Calculated properties

Al (Fm-3m), free-standing 1.27 nm diameter [111] nanowire, 55 atoms per repeat; r²SCAN; average relaxation-induced bond strain with respect to the ideal as-cut geometry -0.7 %; maximum wire width measured from nucleus to nucleus 11.6 Å
NiAl (Pm-3m), free-standing 1.27 nm diameter [111] nanowire, 54 atoms per repeat, as Al27Ni27; r²SCAN; average relaxation-induced bond strain with respect to the ideal as-cut geometry -0.9 %; maximum wire width measured from nucleus to nucleus 11.5 Å
ruthenium monoaluminide (Pm-3m), free-standing [100] nanowire (d = 0.48 nm), 4-atom Al2Ru2 repeat unit; r²SCAN; average relaxation-induced bond strain with respect to the ideal as-cut geometry -4.2 %; maximum wire width measured from nucleus to nucleus 2.8 Å
copper (Fm-3m), free-standing [100] nanowire (d = 0.61 nm), 9 atoms in one repeat length; r²SCAN; average relaxation-induced bond strain with respect to the ideal as-cut geometry -2.1 %; maximum wire width measured from nucleus to nucleus 4.8 Å
rhodium monosilicide (Pnma), free-standing [010] nanowire (d = 0.58 nm), 6-atom Rh3Si3 repeat unit; r²SCAN; average relaxation-induced bond strain with respect to the ideal as-cut geometry -2.2 %; maximum wire width measured from nucleus to nucleus 4.1 Å
WSi2 (I4/mmm), free-standing 0.44 nm diameter [001] nanowire, 9 atoms per repeat, as W3Si6; r²SCAN (remark: partly reconstructed from the ideal cut; magnetic here, unlike the bulk, perhaps spuriously); average relaxation-induced bond strain with respect to the ideal as-cut geometry -0.5 %; maximum wire width measured from nucleus to nucleus 3.1 Å
niobium monoarsenide (I4_1md), free-standing [110] nanowire (d = 1.29 nm), 36-atom Nb18As18 repeat unit; r²SCAN (remark: partly reconstructed from the ideal cut); average relaxation-induced bond strain with respect to the ideal as-cut geometry 3.2 %; maximum wire width measured from nucleus to nucleus 12.0 Å
tantalum monoarsenide (I4_1md), free-standing [110] nanowire (d = 0.43 nm), 4-atom Ta2As2 repeat unit; r²SCAN (remark: magnetic here, unlike the bulk, perhaps spuriously); average relaxation-induced bond strain with respect to the ideal as-cut geometry -3.4 %; maximum wire width measured from nucleus to nucleus 3.2 Å
moly disilicide (I4/mmm), free-standing [110] nanowire (d = 0.58 nm), 9-atom Mo3Si6 repeat unit; r²SCAN (remark: partly reconstructed from the ideal cut); average relaxation-induced bond strain with respect to the ideal as-cut geometry -0.1 %; maximum wire width measured from nucleus to nucleus 5.1 Å
wolfram (Im-3m), free-standing [110] nanowire (d = 0.8 nm), 14 atoms in one repeat length; r²SCAN (remark: magnetic here, unlike the bulk, perhaps spuriously); average relaxation-induced bond strain with respect to the ideal as-cut geometry -3.5 %; maximum wire width measured from nucleus to nucleus 7.4 Å
platinum (Fm-3m), free-standing [100] nanowire (d = 1.25 nm), 32 atoms in one repeat length; GGA-PBEsol; average relaxation-induced bond strain with respect to the ideal as-cut geometry -1.3 %; maximum wire width measured from nucleus to nucleus 11.0 Å
platinum monosilicide (Pnma), free-standing [001] nanowire (d = 0.44 nm), 6-atom Pt3Si3 repeat unit; r²SCAN (remark: partly reconstructed from the ideal cut); average relaxation-induced bond strain with respect to the ideal as-cut geometry -5.3 %; maximum wire width measured from nucleus to nucleus 3.8 Å